DFT results

compound; symmetry; system; method; result; measured
CuF2; Pna21; -; r2SCAN+rVV10; "crystal density 5.04 g/cm^3; energy above the lowest-energy combination of other phases 11 meV/atom; cohesive energy 3.81 eV per atom"; CuF2 (P21/c): density = 4.85 g/cm³, cohesive energy = 3.55 eV per atom (heats of formation)
TlCuZrS3; Cmcm; -; r2SCAN; "crystal density 5.81 g/cm^3; energy above the lowest-energy combination of other phases -29 meV/atom; cohesive energy 4.60 eV per atom"; -
Tl2S; P-3m1; -; r2SCAN; "crystal density 7.64 g/cm^3; cohesive energy 2.80 eV per atom; total density of states (TDOS) at E_F 0.016 per eV per atom"; Tl2S (R-3): density = 8 g/cm³ (288 to 298 K), cohesive energy = 2.52 eV per atom (heats of formation)
Fe3TiO6; R3; -; r2SCAN; "crystal density 5.10 g/cm^3; energy above the lowest-energy combination of other phases 31 meV/atom; cohesive energy 5.69 eV per atom"; -
Na2S; P-62m; -; r2SCAN; "crystal density 2.06 g/cm^3; energy above the lowest-energy combination of other phases 42 meV/atom; cohesive energy 2.93 eV per atom"; "Na2S (C1, Fm-3m): density = 1.856 g/cm³; Na2S (Fm-3m): cohesive energy = 208 kcal/mol (298 K)"
ZrTa7WS; P4/nmm; no spin; PBE; "crystal density 14.28 g/cm^3; cohesive energy 7.72 eV per atom; total density of states (TDOS) at E_F 1.05 per eV per atom"; -
NaPbTiOsO6; Cm; -; r2SCAN; "crystal density 7.97 g/cm^3; energy above the lowest-energy combination of other phases 26 meV/atom; cohesive energy 5.34 eV per atom; total density of states (TDOS) at E_F 0.10 per eV per atom"; -
ordered Sn0.75Ge1.25O3; R3; -; r2SCAN; "crystal density 5.03 g/cm^3; energy above the lowest-energy combination of other phases 21 meV/atom; cohesive energy 4.80 eV per atom"; -
Sr2Co2O5; Ima2; -; r2SCAN; "crystal density 5.30 g/cm^3; cohesive energy 5.13 eV per atom; total density of states (TDOS) at E_F 0.19 per eV per atom"; -
BaIn2O4; Fd-3m; -; PBE; "crystal density 6.16 g/cm^3; energy above the lowest-energy combination of other phases 27 meV/atom; cohesive energy 4.56 eV per atom"; -
GaMoO(PO4)2; P4cc; -; r2SCAN+U; "crystal density 3.66 g/cm^3; energy above the lowest-energy combination of other phases 2 meV/atom"; -
KCoF4; Pnma; -; r2SCAN+U; "crystal density 3.29 g/cm^3; energy above the lowest-energy combination of other phases 8 meV/atom"; -
Mg3AsP; P3m1; -; r2SCAN; "crystal density 2.93 g/cm^3; energy above the lowest-energy combination of other phases 38 meV/atom; cohesive energy 3.05 eV per atom"; -
LiAuC2; P-6m2; -; r2SCAN; "crystal density 5.86 g/cm^3; energy above the lowest-energy combination of other phases 450 meV/atom; cohesive energy 4.87 eV per atom"; -
Ca4MnO5; P2/m; -; r2SCAN+U; crystal density 3.70 g/cm^3; -
Yb2Ga; Pnma; -; r2SCAN; "crystal density 8.88 g/cm^3; energy above the lowest-energy combination of other phases -20 meV/atom; cohesive energy 2.78 eV per atom; total density of states (TDOS) at E_F 1.62 per eV per atom"; -
Bi2MnFeO6; Cm; -; r2SCAN+U+rVV10; "crystal density 8.00 g/cm^3; energy above the lowest-energy combination of other phases 55 meV/atom"; -
TlAlF4; C2/c; -; r2SCAN; "crystal density 6.25 g/cm^3; energy above the lowest-energy combination of other phases -23 meV/atom; cohesive energy 4.79 eV per atom"; TlAlF4 (tetragonal, P4/mmm): density = 6.09 g/cm³
ThNi2Si2; I4/mmm; -; r2SCAN; "crystal density 8.54 g/cm^3; energy above the lowest-energy combination of other phases 14 meV/atom; cohesive energy 5.77 eV per atom; total density of states (TDOS) at E_F 0.51 per eV per atom"; density = 8.49 g/cm³ (ThCr2Si2 type, X-ray density, X-ray diffraction)
KB2PO6; Cc; -; r2SCAN; "crystal density 2.92 g/cm^3; energy above the lowest-energy combination of other phases 31 meV/atom; cohesive energy 5.85 eV per atom"; -
CoFeReO6; P42nm; -; r2SCAN+U; "crystal density 6.85 g/cm^3; energy above the lowest-energy combination of other phases 77 meV/atom"; -
Ta3Co2B3Te; C2/m; -; r2SCAN+rVV10; "crystal density 11.44 g/cm^3; energy above the lowest-energy combination of other phases 91 meV/atom; cohesive energy 6.82 eV per atom; total density of states (TDOS) at E_F 0.36 per eV per atom"; -
MnFeO(AsO4); C2/c; -; r2SCAN+U; crystal density 4.49 g/cm^3; -
Ca3Mn2As2F4; I4/mmm; -; r2SCAN; "crystal density 4.22 g/cm^3; energy above the lowest-energy combination of other phases -2 meV/atom; cohesive energy 4.73 eV per atom"; -